DFT results

Crystal, System, Functional, Remark, Result
fluorinated m-HfO2(-111) at a coverage of 18.3 F atoms nm⁻², "C atom (bonded to H, 2 C and Hf; one of 5 alike) of intact adsorbed HfCp(NMe2)3, adsorbed at a surface density of 0.76 × 10¹⁴ per cm²", HSE06 ΔSCF on r2SCAN+rVV10 geometries, "its lab check passed, but had no case like this; the surface is metastable, as it has a lower form; a bond of the surface opens", "C 1s core-level binding energy (CLBE, from the surface's pre-adsorption vacuum level, aligned to one measured peak) 291.38 eV"
bare anatase TiO2(101), "C atom (bonded to 3 H and C; one of 3 alike) of intact adsorbed AlEt3, coverage 0.86 per nm²", HSE06 ΔSCF on r2SCAN+rVV10 geometries, "its lab check passed, but had no case like this; at best metastable, as a reacted form is lower", "C 1s core-level binding energy (CLBE, from the surface's pre-adsorption vacuum level, aligned to one measured peak) 289.51 eV"
"bare diamond(100), with symmetric dimers (2×1)", "C atom (bonded to H and 2 C, and to C of the surface; one of 3 alike) of intact adsorbed pyridine, adsorbed at a surface density of 0.99 × 10¹⁴ per cm²", HSE06 ΔSCF on r2SCAN+rVV10 geometries, -, "C 1s core-level binding energy (CLBE, from the surface's pre-adsorption vacuum level, aligned to one measured peak) 290.63 eV; C 1s core-level shift with respect to the substrate line -0.37 eV"
"bare Si0.5Ge0.5(100), with buckled dimers (p(2×2))", "C atom (bonded to 3 C and Ru) of intact adsorbed Ru(EtCp)2, coverage 0.82 per nm²", HSE06 ΔSCF on r2SCAN+rVV10 geometries, "its lab check passed, but had no case like this; one random arrangement of the alloy; partly dissociated, with a bond stretched by over 18%; less sure, as electrons probably drifted into a level that the hole pulls down", "C 1s core-level binding energy (CLBE, from the surface's pre-adsorption vacuum level, aligned to one measured peak) 290.14 eV"
"hydroxylated wurtzite ZnO(10-10) bearing terminal OH, bridging OH and H2O at 3.0, 3.0 and 3.0 per nm² respectively", "C atom (in C5HF6O2; bonded to O and 2 C; one of 2 alike) of reacted hexafluoroacetylacetone (enol) (split into C5HF6O2 (on Zn) and H (on O)), adsorbed at a surface density of 0.75 × 10¹⁴ per cm²", HSE06 ΔSCF on r2SCAN+rVV10 geometries, "its lab check passed, but had no case like this; other products may be lower; less sure, as electrons probably drifted into a level that the hole pulls down", "C 1s core-level binding energy (CLBE, from the surface's pre-adsorption vacuum level, aligned to one measured peak) 292.53 eV"
bare C54-TiSi2(001), "C atom (bonded to O and Co; one of 2 alike) of intact adsorbed dicobalt hexacarbonyl tert-butylacetylene, coverage 0.64 per nm²", RPBE ΔSCF on r2SCAN+rVV10 geometries, "its lab check passed, but had no case like this; the thin slab distorts; the surface is metastable, as it has a lower form; partly dissociated, with a bond stretched by over 18%", "C 1s binding energy (referenced to the Fermi level, calibrated to one measured line) 285.95 eV"
α-cristobalite SiO2(101) with 4.9 single silanols per nm², "C atom (in C9H17N2O3Ti; bonded to H and 2 C; C-C 1.34 to 1.47 Å) of the adsorbed product of the step O-Ti(C5H5)(NMe2)2* + O3 → O-Ti(NMe2)2(C5H5O3)* (earlier: TiCp(NMe2)3 binds at O-H and loses NMe2 as HNMe2), coverage 0.61 per nm²", HSE06 ΔSCF on r2SCAN+rVV10 geometries, "its lab check passed, but had no case like this; the product may have lower forms", "C 1s core-level binding energy (CLBE, from the surface's pre-adsorption vacuum level, aligned to one measured peak) 290.53 eV"
bare Al(111), "C atom (in C12H10Co2O6; bonded to 2 C and 2 Co) of reacted dicobalt hexacarbonyl tert-butylacetylene (rearranged), coverage 0.91 per nm²", RPBE ΔSCF on r2SCAN+rVV10 geometries, "its lab check passed, but had no case like this; other products may be lower; a charge-transfer final state, so the main line may lie higher", "C 1s binding energy (referenced to the Fermi level, calibrated to one measured line) 284.11 eV"
amorphous InGaZnO4 with 6.9 OH per nm², "C atom (in C12H33HfN4; bonded to 3 H and N; one of 4 alike) of reacted Hf(NEtMe)4 (turned into C12H33HfN4 (with H from the slab, on Ga and O)), coverage 0.43 per nm²", PBEsol ΔSCF on r2SCAN+rVV10 geometries, "its lab check passed, but had no case like this; one small patch, and a learned potential made the glass; the surface is metastable, as it has a lower form; other products may be lower", "C 1s core-level binding energy (CLBE, from the surface's pre-adsorption vacuum level, aligned to one measured peak) 290.02 eV"